When MoCo$_8$ intermetallic (I4/mmm, No. 139) is calculated with PET-OMat-S (machine-learned potential), the volume per atom is 11.2 Å³ per atom.